MnTiF6 (manganese hexafluorotitanate) (space group Fm-3m, no. 225), uniaxial strain ∥ [111]: +2%, transverse dimensions constant
functional: PBEsol+U
net magnetization: 0.62 μB per atom

B31 nickel monosilicide
functional: PBEsol
intrinsic resistivity at 300 K: 8.8 uOhm cm
experimental value: resistivity = 14 μΩ cm

InGaSbN (space group P4/nmm)
functional: HSE06
calculated electronic band gap: 0.00 eV

Sc2IrAg (space group Fm-3m, no. 225)
functional: r²SCAN
cell volume per atom: 18.0 Å3/atom